First-principles data

monoclinic HfO2 (#14), H_i-Zr_Hf pair, charge 0, spin 1/2, about C1 symmetry, nucleus: Hf with 7 O at 2.05 to 2.25 Å, 3.53 Å from the atom with the most spin | DD-PBE0 on HSE06 geometries (remark: hardly checked against measurements for such a metal; this charge is never the stable one; the isotropic part lacks core polarization) | isotropic hyperfine coupling constant of ¹⁷⁷Hf 11.7 MHz | ¹⁷⁷Hf anisotropic hyperfine parameter b (A∥ = a + 2b) -0.35 MHz
HfO4Si (#141), Sb_Hf center, charge -2, spin 1/2, about D2d symmetry, nucleus: Hf with 8 O at 2.03 to 2.39 Å, 3.64 Å from the atom with the most spin, mean of 4 alike | HSE06 (remark: this charge is never the stable one; the isotropic part lacks core polarization) | isotropic hyperfine coupling constant of ¹⁷⁷Hf -4.25 MHz | ¹⁷⁷Hf anisotropic hyperfine parameter b (A∥ = a + 2b) -0.65 MHz
HfZrO4 (Pc), F on O's site next to La on Zr's site, polar orthorhombic phase, Hf and Zr in alternate (001) planes, charge +1, spin 1/2, on the O site with 2 Hf and 1 Zr at a mean 2.11 Å, about C1 symmetry, nucleus: Hf with 7 O at 2.01 to 2.33 Å, 2.09 Å from the atom with the most spin | r²SCAN on HSE06 geometries (remark: a lower, rearranged state exists; the isotropic part lacks core polarization) | isotropic hyperfine coupling constant of ¹⁷⁷Hf -20.6 MHz | ¹⁷⁷Hf anisotropic hyperfine parameter b (A∥ = a + 2b) -0.90 MHz
β-Ga2O3 (#12), Hf_Ga-Ca_Ga pair, charge +1, spin 1/2, on the Ga site with 6 O at a mean 2.00 Å and the Ga site with 6 O at a mean 2.00 Å, about C1 symmetry, nucleus: Hf with 6 O at 1.96 to 2.16 Å, part of the defect, 5.16 Å from the atom with the most spin | DD-PBE0 on HSE06 geometries (remark: the isotropic part lacks core polarization) | isotropic hyperfine coupling constant of ¹⁷⁷Hf -0.01 MHz | ¹⁷⁷Hf anisotropic hyperfine parameter b (A∥ = a + 2b) 0.02 MHz
monoclinic O2Zr (#14), O_i-Hf_Zr pair, charge -1, spin 1/2, about C1 symmetry, nucleus: Hf with 7 O at 2.05 to 2.26 Å, part of the defect, 3.23 Å from the atom with the most spin | PBEsol on HSE06 geometries (remark: this charge is never the stable one; the isotropic part lacks core polarization) | isotropic hyperfine coupling constant of ¹⁷⁷Hf -9.63 MHz | ¹⁷⁷Hf anisotropic hyperfine parameter b (A∥ = a + 2b) -0.32 MHz
beta-N4Si3 (#176), V_N-Hf_Si pair, charge -2, spin 1/2, on the N site with 3 Si at a mean 1.74 Å, about Cs symmetry, nucleus: Hf with 3 N at 2.06 to 2.07 Å, part of the defect and with the most spin | HSE06 (remark: hardly checked against measurements for such a metal; the orbital term is left out, and may be large; the isotropic part lacks core polarization) | isotropic hyperfine coupling constant of ¹⁷⁷Hf -9.07 MHz | ¹⁷⁷Hf anisotropic hyperfine parameter b (A∥ = a + 2b) 16.0 MHz